{"compound": "TaSiGe2", "space_group": "P3m1", "method": "PET-OMAD-S (machine-learned potential)", "volume [Å³ per atom]": 22}
{"compound": "monoclinic YGaAl₂N₄", "space_group": "Pm", "method": "MACE-MPA-0 (machine-learned potential)", "volume [Å³ per atom]": 13}
{"compound": "Sb2Ga2PAs3", "space_group": "R3m", "method": "DFT (PBEsol)", "volume [Å³ per atom]": 26}
{"compound": "hexagonal Cs₅NaSe₃", "space_group": "P6̄2m", "method": "DFT (PBEsol)", "calculated smallest direct gap [eV]": 1.142}
{"compound": "rhombohedral InGaZnO₄", "space_group": "R3m", "system": "biaxial ε∥ = -0.75%, (0001) plane", "method": "r2SCAN meta-GGA", "energy relative to the unstrained cell [meV/atom]": 1.154, "mean in-plane stress, positive in tension [GPa]": -2.206}
{"compound": "rhombohedral Sc₂GaAlO₆", "space_group": "R3", "method": "DFT-LDA", "remark": "doubtful: it includes the strain energy of another functional's geometry", "formation energy [eV per atom]": -3.3}
{"compound": "orthorhombic RuCu₃", "space_group": "Pmmm", "method": "WC", "density of states within about 0.2 eV of the Fermi level [states/eV per atom]": 0.688, "mean Fermi velocity [10⁵ m/s]": 4.149}
{"compound": "hexagonal WMo₃S₈", "space_group": "P6̄m2", "system": "uniaxial strain ε = +1.5% along [112̄0]", "method": "PET-OMAD-S+D3(BJ) (machine-learned potential)", "energy relative to the unstrained cell [meV/atom]": 2.547, "uniaxial stress, positive in tension [GPa]": 3.299}
{"compound": "trigonal TiPt₃S₆Se₂", "space_group": "P3m1", "system": "biaxial ε∥ = -2.4%, (0001) plane", "method": "PBE+D3(BJ)", "density of states within about 0.4 eV of the Fermi level [states/eV per atom]": 0.213, "energy relative to the unstrained cell [meV/atom]": 12.24, "mean in-plane stress, positive in tension [GPa]": -4.306}
{"compound": "monoclinic Al₅Co₂MnPtCu", "space_group": "Pm", "method": "DFT (PBEsol)", "net magnetic moment [μB per atom]": 0.2}
{"compound": "CdCoO2", "space_group": "P4/mmm", "method": "DFT (PBE)", "remark": "not the ground state", "density [g/cm³]": 7.093, "mean distance to the nearest neighbour [Å]": 2.253, "lattice constant a [Å]": 3.187, "lattice constant c [Å]": 4.689, "mean distance from the Co site to its 6 nearest neighbours [Å]": 2.284}
{"compound": "W3Ag", "space_group": "Cmmm", "method": "DFT (PBEsol)", "formation energy [eV per atom]": 0.3}
{"compound": "LiGaHf2O6", "space_group": "Pmm2", "system": "on the lattice of LiInHf2O6", "method": "DFT (PBEsol)", "remark": "doubtful", "hole mass (harmonic mean over directions) [m_e]": 6.438}
{"compound": "rhombohedral Ga₆AlP₂As₅", "space_group": "R3m", "method": "DFT (PBEsol)", "hole mass (harmonic mean over directions) [m_e]": 0.138}
{"compound": "monoclinic Al₂TaNbO₈", "space_group": "Cm", "system": "ε = -4.5% along [010], all other strain components zero", "method": "DFT (PBEsol)", "calculated band gap [eV]": 3.8}
{"compound": "3C-SiC", "system": "uniaxial strain ε = +2% along [001]", "method": "DFT (PBE)", "energy relative to the unstrained cell [meV/atom]": 4.169, "uniaxial stress, positive in tension [GPa]": 6.547}